DFT-r2SCAN run on PdW8 (I4/mmm) finished: enthalpy of formation = 0.2 eV atom⁻¹